compound & space group & case & method & remark & result \\
\hline
cubic Li₃Ge & Fm3̄m, No. 225 & lattice parameters set to In₃Ge values & PBEsol & doubtful & mean density of states in a window of roughly ±0.2 eV centred on E_F 0.511 states/eV per atom \\
TiGeSi & F222 & -1.5% uniaxial strain along [001] & PBE & - & mean density of states in a window of roughly ±0.2 eV centred on E_F 0.355 states/eV per atom; uniaxial tensile stress (negative in compression) -5.187 GPa \\
monoclinic Pt₂Ni₂SiGe₃ & Pm, No. 6 & +1% [001] uniaxial strain, lateral dimensions fixed & PBE & - & mean density of states in a window of roughly ±0.2 eV centred on E_F 0.403 states/eV per atom; total energy per atom referenced to zero strain 0.968 meV/atom; uniaxial tensile stress (negative in compression) 1.828 GPa \\
FeZnO2 & P-6m2 & - & r2SCAN & not the ground state & mean density of states in a window of roughly ±0.2 eV centred on E_F 0.687 states/eV per atom; ⟨v_F⟩ 1.665 10⁵ m/s; spin polarization around the Fermi energy -96.13 %; largest on-site spin moment 3.662 μ_B \\